First-principles data

r2SCAN+SOC run on LaPdGeP (space group P4/nmm), (100) surface, 10.4 Å film finished: workfunction = 3.71 eV
rMS-RPBEl run on monoclinic Hf2TiN3 (space group P2_1/m) finished: density of states N(E) averaged over approximately EF ± 0.4 eV = 0.343 states/eV per atom
PBEsol run on IrZn8, slab model of the (100) surface, approximately 8 Å thick, {110} in cubic notation, with mercury replacing the outermost zinc finished: average distance from each atom to its closest neighbor = 2.641 Å, separation of the outermost nuclei along the surface normal = 8.178 Å, distance from a substituted site to the nearest host atom in the film = 2.841 Å
r2SCAN run on orthorhombic Ti3Co (space group Cmcm), neutral V_Ti defect (14-fold site), supercell size: 24 atoms finished: density of states N(E) averaged over approximately EF ± 0.4 eV = 1.216 states/eV per atom
HSE12 run on tetragonal MnNiN2 (space group I-42d), Cu_Ni defect, 1 out of 8 finished: density of states N(E) averaged over approximately EF ± 0.4 eV = 0.411 states/eV per atom
r2SCAN run on (11-20)-oriented hexagonal Ta3AsP2 surface (space group P-6m2), 8.3 Å thin film finished: workfunction = 4.31 eV
HSE06 run on (100)-oriented monoclinic ScHf2Zn9 surface (space group C2/m), 12.5 Å thin film finished: calculated band-gap energy = 0.00 eV
v2-sregTM run on trigonal Hf4Sb2AsP (space group P-3m1) (remark: doubtful) finished: density of states N(E) averaged over approximately EF ± 0.4 eV = 0.255 states/eV per atom
r2SCAN run on orthorhombic Li3Ge (space group Immm) finished: average volume per atom = 14.7 Å³ per atom
HSE06 run on (100)-oriented tetragonal PdZn3 surface (space group I4/mmm), 5.5 Å thin film finished: density of states N(E) averaged over approximately EF ± 0.2 eV = 0.282 states/eV per atom
r2SCAN+SOC run on orthorhombic W2MoGe3Si3 (space group Fmm2), Ga_Si defect (next to 1 Ge, 4 Mo, 4 Si and 1 W), 1 out of 12 (remark: doubtful: it includes the strain energy of another functional's geometry) finished: substitution energy = 0.44 eV
PBEsol run on (11-20)-oriented trigonal Y3AsS2 surface (space group P-3m1), 9.8 Å thin film finished: surface energy σ = 1.27 J m-2
PBEsol run on hexagonal TiIrGe (space group P-62c), Hf_Ti defect, 1 out of 12 finished: density of states N(E) averaged over approximately EF ± 0.4 eV = 0.450 states/eV per atom
r2SCAN run on monoclinic La2Ru2Al (space group C2/c) finished: bulk modulus = 84 GPa
PBEsol run on tetragonal MgBeSi2P4 (space group I-4) finished: reciprocal of the direction-averaged inverse hole effective mass = 0.368 m_e
HSE06 run on monoclinic InGa3Al2Sb6 (space group C2), neutral Ga_Al defect (site 2 of 2), supercell size: 36 atoms finished: calculated widest gap in the density of states around EF = 0.950 eV, calculated HOMO-LUMO gap = 0.950 eV
LDA run on HPbSeBr (space group C2/m), S substituting for Br, 1 in 6 (remark: doubtful: it includes the strain energy of another functional's geometry) finished: substitution energy = 2.07 eV
r2SCAN run on (100)-oriented monoclinic AlB5N6 surface (space group C2), 7.9 Å thin film finished: calculated minimum direct band gap = 2.667 eV
LDA run on (0001)-oriented trigonal Fe2Al surface (space group P-3m1), 10.2 Å thin film finished: magnetic moment per atom = 1.35 Bohr magnetons per atom
r2SCAN+rVV10+SOC run on tetragonal MgIrZn2 (space group I4/mmm), Ru_Ir defect, 1 out of 9 finished: density of states N(E) averaged over approximately EF ± 0.4 eV = 0.364 states/eV per atom
PET-OMat-S (machine-learned potential) run on (10-10)-oriented rhombohedral NiAl6 surface (space group R-3), 10.5 Å thin film finished: surface energy σ = 0.87 J m-2
r2SCAN run on La4PdAg3 (space group P4/mmm), (110) surface, 13.2 Å film finished: average distance from each atom to its closest neighbor = 3.098 Å, slab thickness d between the centres of the outermost atoms = 10.93 Å, separation of the closest pair of atoms = 2.905 Å
r2SCAN+D3(BJ)-ATM run on orthorhombic RuRh3Al4 (space group Pmmm), neutral V_Ru defect, 32-site supercell, all Δμ = 0 relative to the elemental phases finished: ΔEf = 2.29 eV
HSE06 run on rhombohedral PbSnS2 (space group R-3m), In_Sn defect, 1 out of 7 (remark: doubtful: it includes the strain energy of another functional's geometry) finished: substitution energy = 0.24 eV